Compound, System, Functional, Remark, "Overall reaction energy, normalized per atom removed [eV]"
glassy AlF3, "reaction Al* + 3 F* + 2 PMe3(g) → Al vacancy + AlF3(PMe3)2(g) at a top Al atom (originally bonded to 5 F), lateral cell area of 1.39 nm²", RPBE//r²SCAN+rVV10, not checked against measurements; one site of one small amorphous model, 0.82